Computed values

Compound	Space group	Method	Remark	Result
wurtz-stannite Li2CdGeO4	-	HSE06	-	calculated Eg^dir 4.34 eV
Ho2TeSe2	Fddd	HSE06	4f levels left out	calculated Eg^dir 1.33 eV; calculated electronic band gap Eg with SOC included 1.19 eV